Simulation summary

Cr₂FeNi (space group Pmmm, No. 47) by r2SCAN => number of electrons in occupied 3d states per Cr atom 5.1, centroid of the occupied Cr 3d PDOS (EF = 0) -2.23 eV, number of electrons in occupied 3d states per Fe atom 6.6, centroid of the occupied Fe 3d PDOS (EF = 0) -3.39 eV, number of electrons in occupied 3d states per Ni atom 8.8, centroid of the occupied Ni 3d PDOS (EF = 0) -2.37 eV
GdYCBr₂ (space group P3m1, No. 156) by r2SCAN+rVV10 => effective density of states in the valence band at 300 K 1.2e+20 per cm³, valence-band separation Ev1 − Ev2 within the VBM spin channel 0.00 eV, ΔE to VB top of opposite spin 0.11 eV
CrMn₂SnN (space group P4/mmm, No. 123) by r2SCAN => electric field gradient Vzz at Cr -3.75 ×10²¹ V/m², asymmetry parameter η of the Cr EFG tensor 0.00, magnitude of e²qQ/h at the Cr site 13.6 MHz, Cr NQR frequency ν_NQR (highest line) 6.81 MHz, electric field gradient Vzz at Mn -6.15 ×10²¹ V/m², asymmetry parameter η of the Mn EFG tensor 0.35
MnPd₂Au (space group Fm-3m, No. 225) by r2SCAN + spin-orbit coupling => magnetocrystalline anisotropy energy per unit volume -2.56 MJ/m³, E_MAE -1.0 meV per magnetic atom
Sr₂CuN₂ (space group I4/mmm, No. 139) by r2SCAN => d(log moment)/d(log volume) 0.15, B 75.0 GPa
Y₃NiAu (space group C2/m, No. 12) by r2SCAN => total spin magnetization with SOC 0.25 μB per formula unit
Mg3CoPt12 (space group P4/mmm) by r2SCAN => E_f -0.50 eV/atom
CaFe₄Ge₆ (space group I-42m, No. 121) by r2SCAN => number of electrons in occupied 3d states per Fe atom 7.0, centroid of the occupied Fe 3d PDOS (EF = 0) -2.30 eV, number of electrons in occupied 4s states per Ge atom 1.5, centroid of the occupied Ge 4s PDOS (EF = 0) -8.75 eV, number of electrons in occupied 4p states per Ge atom 2.8, centroid of the occupied Ge 4p PDOS (EF = 0) -3.53 eV
Ba7Sb3O2 (space group I4/mmm) by r2SCAN+rVV10 => reflectance at 450 nm 31 %, reflectance at 550 nm 30 %, reflectance at 633 nm 27 %, reflectance at 650 nm 26 %
La₃Ru₂Au (space group P4/mmm, No. 123) by r2SCAN => PDOS(EF) of lanthanum 5d orbitals per eV per atom of La 0.29, PDOS(EF) of lanthanum 4f orbitals per eV per atom of La 0.039, PDOS(EF) of ruthenium 4d orbitals per eV per atom of Ru 0.33, PDOS(EF) of gold 5d orbitals per eV per atom of Au 0.031
Ba2Ga5Al3 (space group Ibam) by r2SCAN => Drude plasma energy ħΩ_p 3.80 eV, vF,rms 7.03 ×10⁵ m/s, interconnect figure of merit ρλ 25.9 ×10⁻¹⁶ Ω m², lowest plasma frequency ωp 2.38 eV, ωp,max 4.48 eV, resistivity scaling figure of merit ρλ for the best axis 19.2 ×10⁻¹⁶ Ω m²
CoTi₃Se₆ (space group R-3, No. 148) by r2SCAN => DOS at the Fermi level 0.44 per eV per atom
V₃P₆O₂₀ (space group C222₁, No. 20) by r2SCAN+U shifted to the HSE06 gap => n∞ 1.71, high-frequency dielectric constant ε∞ 2.93, refractive index at 589 nm 2.30, long-wavelength Δn 0.103, birefringence at 589 nm 1.336, direct absorption onset at α = 1 μm⁻¹ 1.99 eV
Sr₂LaSe₃ (space group P-3m1, No. 164) by r2SCAN+rVV10 => DOS at the Fermi level 0.29 per eV per atom
HoCu₃Fe₄O₁₂ (space group Im-3, No. 204) by r2SCAN+U => mean Bader charge on holmium atoms 2.23 e, mean Bader charge on copper atoms 1.27 e, mean Bader charge on iron atoms 1.93 e, mean Bader charge on oxygen atoms -1.15 e
CaMg₂Cu₂Si₂ (space group R-3m, No. 166) by r2SCAN => K0 71 GPa